First-principles data

α-cristobalite SiO2(101) with 4.9 single silanols per nm², reaction O-InMe2* + H → O-InMe* + CH4 (ligand's removal by a hydrogen atom; following O-H* + InMe3 → O-InMe2* + CH4; the grafted In is bonded to one O and one OH of the surface), 1.63 nm² cell by r2SCAN+rVV10 => zero-point correction to the transition-state energy (relative to the separated reactants) 0.07 eV, zero-point correction to the reaction energy (from the separated reactants to the separated products) 0.21 eV